Calculated properties

Compound; Space group; Case; Theory; Remark; Result
zinc blende SiGe; F4̄3m; Hᵢ-Ga_Si associate, an ordered alloy, charge 0, Cs symmetry, local vibrational mode: the highest of 4 found about its light atoms, mainly a stretch of Ge-H; r2SCAN meta-GGA; rough, as the stretch pulls hard on its neighbours; "harmonic vibrational frequency 2182 cm-1; harmonic vibrational frequency (64-site supercell, single k-point) 2078 cm-1; harmonic frequency with the defect's H replaced by D 1548 cm-1"
germanium-doped tetragonal-phase ZrO₂ (P42/nmc), doping level 6.25% of cation sites; -; stress-free, one quasi-random Zr30Ge2O64 cell; HSE06 on r2SCAN+rVV10 geometries; not checked against measurements; "ΔE_HOMO relative to the polar Pca2_1 phase, aligned at the anions -0.09 eV; conduction-band-minimum shift from the polar Pca21 phase's value, anion-aligned 0.25 eV"